Simulation summary

We ran WC on ordered Ba0.5Sr0.5Zr0.5Ti0.5O3 in F-43m (remark: doubtful: the cell and its end members may not have kept one structure) and found that its alloy formation enthalpy from the Fm-3m parent compounds Ba2ZrTiO6 and Sr2ZrTiO6 is 4.340 meV atom⁻¹.